Simulation summary

rhombohedral Sb2S2Te (#160) by vdW-DF3-opt2 → hole eff. mass (directional harmonic avg.) 0.228 m₀
monoclinic KNiCl3 (#12) by r²SCAN (remark: doubtful: the gap is so narrow that the bands may be inverted) → hole eff. mass (directional harmonic avg.) 2.564 m₀
monoclinic NaTaBr6 (#12), sheet, thickness 1 layer by vdW-DF-cx → hole eff. mass (directional harmonic avg.) 2.202 m₀
HfPt2Se4TeS (P1) by rev-vdW-DF2 → hole eff. mass (directional harmonic avg.) 0.776 m₀
trigonal BaMg2P2O8 (#147) by BEEF-vdW (remark: doubtful) → hole eff. mass (directional harmonic avg.) 7.224 m₀
trigonal Rb2KRhCl6 (#164) by mTASK (remark: doubtful) → hole eff. mass (directional harmonic avg.) 6.736 m₀
orthorhombic ordered Mg0.5Zn0.5In2SiN4 (#38) by r²SCAN → hole eff. mass (directional harmonic avg.) 1.040 m₀, MgIn2SiN4–ZnIn2SiN4 mixing energy (I-42m endmembers as reference) 0.351 meV atom⁻¹
Y2CdMgAs2O2 (P-4m2) by r²SCAN → hole eff. mass (directional harmonic avg.) 0.426 m₀